Simulation summary

formula	symmetry	case	functional	remark	E_vac − E_VBM [eV]	experiment
rock-salt MgSe	Fm-3m	(110) surface, 3.9 Å film	DFT-PBEsol	-	5.51	-
SnPt2S2Te3Se	-	atomically thin sheet	DFT (LDA)	doubtful	5.52	-
GeSiO4	Cmmm	(010) surface, 9.2 Å film	r²SCAN+D3(BJ)	-	7.86	-
disilicon dinitride oxide (Si2N2O)	-	(110)-oriented film, about 9 Å thick, with Sb for the outermost N	HSE06@PBE	-	5.33	-
α-quartz silica	-	(0001) surface, 12.7 Å film	DFT-PBEsol	-	8.37	SiO2 (amorphous): ionisation energy 9.4 eV
CuPt-ordered In0.5Ga0.5Sb	-	(11-20) surface, 4.5 Å film	DFT (r2SCAN)	-	5.05	-
SnPS3	R-3, No. 148	atomically thin sheet, 1 layer	SCAN	-	6.01	-
TiHf2S6	-	atomically thin sheet	DFT-PBEsol	-	6.08	-
SnHgSe2	Cm, No. 8	atomically thin sheet, 3 layers	r²SCAN+D3(BJ)	doubtful	5.64	-
Al5P3N2	R3m, No. 160	(11-20) surface, 3.6 Å film	DFT-PBEsol	-	5.50	-
ordered In0.25Ga0.5Al0.25P	Cm, No. 8	(010) surface, 9.8 Å film	DFT (LDA)	-	5.63	-
HfSnO4	P21/m, No. 11	(010) surface, 3.4 Å film	DFT-PBE	-	7.86	-
zinc blende gallium bismuthide	-	(110) surface, 4.6 Å film	DFT-PBE	-	4.39	-
hexagonal diamond silicon	P63/mmc, No. 194	(10-10) surface, 6.6 Å film, hydrogen-capped	DFT-PBEsol	-	4.65	-
Y2SSe2	P-6m2, No. 187	(11-20) surface, 6.6 Å film	HSE06@PBE	-	4.22	-
barium tungstate (BaWO4)	I41/amd, No. 141	(110) surface, 5.7 Å film	DFT-PBE	-	6.60	-
1T-tin disulfide	-	atomically thin sheet, 2 layers	vdW-DF-cx	-	6.79	SnS2 (P-3m1): ionisation energy 6.44 eV (single crystal, 300 K, slight surface contamination, possible band bending, XPS)
ordered Mg0.5Hg0.5S	R3m, No. 160	(11-20) surface, 4.1 Å film	DFT (LDA)	-	6.29	-
Ge3Si3P4As2	Cm, No. 8	atomically thin sheet, 1 layer	DFT (LDA)	doubtful	5.67	-
ferric chloride (FeCl3)	P312, No. 149	atomically thin sheet, 2 layers	DFT-PBEsol	-	7.09	-
SrI2	Pnma	(001) surface, 4.3 Å film	DFT-PBE	-	6.38	-
α-cristobalite-like carbon dioxide	P41212, No. 92	(001) surface, 4.2 Å film	DFT (r2SCAN)	-	9.66	-
ordered WS1.5Se0.5	Pm, No. 6	atomically thin sheet, 2 layers	DFT (LDA)	doubtful	5.07	-
Ga3Se2S	Cm, No. 8	atomically thin sheet, 2 layers	HSE06@PBE	-	6.03	-